DFT results

compound	space group	system	functional	remark	result	lab value
CsTlCu2Br2Cl2	C2	-	PET-OMAD-S (machine-learned potential)	-	max. Γ phonon freq. (computed cell) 388.8 cm⁻¹; CsTlCu<sub>2</sub>Cl<sub>4</sub>–CsTlCu<sub>2</sub>Br<sub>4</sub> mixing energy (I222 endmembers as reference) 2.198 meV/atom	-
CrB-type VB	-	-2.4% uniaxial strain along [010]	LAK	-	computed band gap E<sub>g</sub> 0.0 eV	unstrained VB (Cmcm): band gap = 0 eV (metallic, no gap)
cadmium mercury telluride Cd<sub>3</sub>HgTe<sub>4</sub>	#160	-	r2SCANh	-	computed minimum direct band gap 0.978 eV	Cd0.75Hg0.25Te (alloy, F-43m): optical gap = 1.03 eV (film, electrodeposited, annealed at 300 C, optical absorption)
Zr4RuCu	Cmmm	-	HSE06	-	K<sub>0</sub> 133 GPa	-
potassium cadmium zirconium oxide K<sub>2</sub>CdZrO<sub>4</sub>	#82	-	r2SCAN	-	min. optical phonon freq. at Γ (imag. as negative) 81.71 cm⁻¹; average electronic part of the relative permittivity 3.072; mean long-wavelength refractive index 1.753; n<sub>e</sub> − n<sub>o</sub> -0.035	-
WNbRuCu intermetallic	#10	-	r2SCAN+rVV10	-	mean atomic volume 15 Å^3/atom	-
strontium zinc lead telluride Sr<sub>2</sub>ZnPbTe<sub>4</sub>	#10	-	r2SCAN	-	mean Zn-site bond distance (CN = 6) 3.054 Å	-
MgIrNi2C	P4/mmm	-	PET-OMat-S (machine-learned potential)	without LO-TO splitting	highest Γ-point phonon frequency 626 cm⁻¹	-
Ti<sub>2</sub>MoPd intermetallic	#123	-	MACE-MPA-0 (machine-learned potential)	-	mean atomic volume 16 Å^3/atom	-
cadmium mercury zinc telluride CdHg<sub>4</sub>Zn<sub>3</sub>Te<sub>8</sub>	#160	-	optB86b-vdW	doubtful: it includes the strain energy of another functional's geometry	formation energy from the elements -0.2 eV atom⁻¹	-
tungsten hafnium niobium oxide WHfNbO<sub>6</sub>	#1	on the lattice of WHfTiO6	PBEsol	-	average distance from each atom to its closest neighbor 1.870 Å; mean Nb-site bond distance (CN = 4) 1.869 Å	-
Cu<sub>4</sub>SiGeS<sub>4</sub>Te<sub>2</sub>	#8	-	PBE0-1/3	-	computed band gap E<sub>g</sub> 2.4 eV	-
titanium gallium nitride Ti<sub>2</sub>GaN	#160	-	HSE06	-	formation energy from the elements -1.3 eV atom⁻¹	-
Ga<sub>4</sub>PAs<sub>2</sub>Sb	#115	-	r2SCAN+D3(BJ)	-	hole effective mass m<sub>h</sub>* harmonically averaged over directions 0.132 mₑ	-
Pt<sub>8</sub>AgAu intermetallic	#10	-	HSE06	-	average DOS within approximately ±0.2 eV of the Fermi level 0.844 states/eV per atom	-
Cs<sub>2</sub>KMoBrF<sub>5</sub>	#107	+1.5% biaxial strain in the (001) plane	PBEsol	-	net spin moment 0.3 μB per atom	-
Ti<sub>2</sub>Al<sub>5</sub> intermetallic	#12	-	r2SCAN+rVV10	-	mean atomic volume 16 Å^3/atom	-
niobium molybdenum oxide Nb<sub>2</sub>MoO<sub>8</sub>	#1	+1.6% biaxial strain in the (001) plane	SevenNet-l3i5 (machine-learned potential)	-	mean atomic volume 15 Å^3/atom	-
In<sub>3</sub>AlSb<sub>2</sub>Te<sub>6</sub>	#12	-	r2SCAN	-	formation energy from the elements -0.2 eV atom⁻¹	-
cobalt iodide CoI<sub>3</sub>	#148	at 3 GPa	DD-r2SCANH	-	computed minimum direct band gap 1.592 eV	-
Pb2Sn2SeTe3	R3m	-	PBEsol	-	min. optical phonon freq. at Γ (imag. as negative) 35.57 cm⁻¹	-
Sc3CuIn3Si2	P-62m	-	PBEsol	-	C33 139.2 GPa; C44 58.46 GPa; Hill-averaged Poisson ratio 0.285; aggregate compressional wave velocity V<sub>P</sub> 5.069 km s⁻¹; shear sound speed (polycrystalline) 2.777 km s⁻¹; Debye temperature Θ<sub>D</sub> from the average sound velocity 347.4 K	-
GaAlN2	P4/mmm	+3% uniaxial strain along [100]	GLLB-SC	-	computed band gap E<sub>g</sub> 2.4 eV	-
Ta2WGeSi5	C2	-	LDA	doubtful: it includes the strain energy of another functional's geometry	formation energy from the elements -0.4 eV atom⁻¹	-